Ca$_3$TeSe$_2$ (space group P$\bar{3}$m1) was studied in r2SCAN+rVV10, where its theoretical E$_g$^dir equals 2.71 eV and its theoretical band gap with SOC equals 1.61 eV.